Simulation summary

With HSE06 on r²SCAN geometries, we obtain for a Ga atom (neighbours O at 1.85, 1.88 and 1.90 Å; H at 2.07 Å; nearest metal Ga at 2.92 Å; 1.83 Å from the defect) with the most spin in its sphere at an O vacancy holding one H (charge 0; as H on metal; the missing O was bonded to 2 Ga and 1 Zn; nearest metals Ga at 1.8 Å, Ga at 1.9 Å, Zn at 2.1 Å, Zn at 3.5 Å and In at 3.7 Å) in non-crystalline In–Ga–Zn oxide with [In]:[Ga]:[Zn] = 1:4:1 (remark: not checked against measurements; a learned potential made the glass; it may ionize in a larger cell; this method's Ga and In couplings were 30 to 70% too small in two measured radicals; the isotropic part lacks core polarization; this form is never the stable one in HSE06) an isotropic ⁶⁹Ga hyperfine coupling of 2840 MHz, a principal ⁶⁹Ga hyperfine value (smallest in size) of 2772 MHz, a principal ⁶⁹Ga hyperfine value (middle in size) of 2775 MHz and a principal ⁶⁹Ga hyperfine value (largest in size) of 2971 MHz.

Calculations on a Ga atom (neighbours O at 1.81, 1.84, 1.87 and 1.90 Å; nearest metal Zn at 3.18 Å; 4.14 Å from the defect) at an O vacancy holding one H (charge 0; as H on metal; the missing O was bonded to 4 In; nearest metals In at 2.2 Å, In at 2.3 Å, In at 2.6 Å, In at 2.7 Å and Ga at 3.6 Å) in InGaZnO4 in a low-density amorphous state at 5.53 g/cm³ with HSE06 on r²SCAN geometries (remark: not checked against measurements; a learned potential made the glass; this method's Ga and In couplings were 30 to 70% too small in two measured radicals; the isotropic part lacks core polarization; this form is never the stable one in HSE06) yield an isotropic ⁶⁹Ga hyperfine coupling of 75.8 MHz, a principal ⁶⁹Ga hyperfine value (smallest in size) of 72.0 MHz, a principal ⁶⁹Ga hyperfine value (middle in size) of 72.3 MHz and a principal ⁶⁹Ga hyperfine value (largest in size) of 83.2 MHz.

With r2SCAN, we obtain for a Ga atom (neighbours O at 1.78, 1.86, 1.89 and 1.95 Å; nearest metal Zn at 3.11 Å; 4.55 Å from the defect) at an O vacancy (charge +1; the missing O was bonded to 3 Ga; nearest metals Ga at 1.5 Å, Ga at 1.7 Å, Ga at 3.0 Å, Ga at 3.2 Å and Ga at 3.6 Å) in a-Ga-Zn-O (cation ratio Ga:Zn = 5:1) (remark: not checked against measurements; a learned potential made the glass; this method's Ga and In couplings were 30 to 70% too small in two measured radicals; the isotropic part lacks core polarization; this form is never the stable one in HSE06) an isotropic ⁶⁹Ga hyperfine coupling of 26.9 MHz, a principal ⁶⁹Ga hyperfine value (smallest in size) of 24.9 MHz, a principal ⁶⁹Ga hyperfine value (middle in size) of 25.1 MHz and a principal ⁶⁹Ga hyperfine value (largest in size) of 30.8 MHz.

Calculations on a Ga atom (neighbours O at 1.88, 1.89, 1.90, 1.99 and 2.12 Å; nearest metal Ga at 2.88 Å; 6.07 Å from the defect) at an O vacancy holding one H (charge 0; as H on metal; the missing O was bonded to 2 Ga and 2 Zn; nearest metals Zn at 1.9 Å, Ga at 2.0 Å, Zn at 2.4 Å, Ga at 2.4 Å and Zn at 3.4 Å) in a-Ga-Zn-O (cation ratio Ga:Zn = 2:1) with r2SCAN (remark: not checked against measurements; a learned potential made the glass; it may ionize in a larger cell; this method's Ga and In couplings were 30 to 70% too small in two measured radicals; the isotropic part lacks core polarization; this form is never the stable one in HSE06) yield an isotropic ⁶⁹Ga hyperfine coupling of 151 MHz, a principal ⁶⁹Ga hyperfine value (smallest in size) of 148 MHz, a principal ⁶⁹Ga hyperfine value (middle in size) of 148 MHz and a principal ⁶⁹Ga hyperfine value (largest in size) of 157 MHz.

Calculations on a Ga atom (neighbours O at 1.85, 1.87 and 1.89 Å; nearest metal Zn at 2.89 Å; 1.78 Å from the defect) with the most spin in its sphere at an O vacancy with one H 3.6 Å away (charge 0; as H on metal; the missing O was bonded to 3 In and 1 Ga; the metals nearest to the vacant site are Zn at 1.7 Å, Ga at 1.8 Å, In at 2.5 Å, Zn at 2.9 Å and Zn at 3.5 Å) in non-crystalline In–Ga–Zn oxide with [In]:[Ga]:[Zn] = 3:1:2 with LAK on r²SCAN geometries (remark: not checked against measurements; a learned potential made the glass; the isotropic part lacks core polarization; this form is never the stable one in HSE06) yield an isotropic ⁶⁹Ga hyperfine coupling of 1592 MHz, a principal ⁶⁹Ga hyperfine value (smallest in size) of 1525 MHz, a principal ⁶⁹Ga hyperfine value (middle in size) of 1527 MHz and a principal ⁶⁹Ga hyperfine value (largest in size) of 1726 MHz.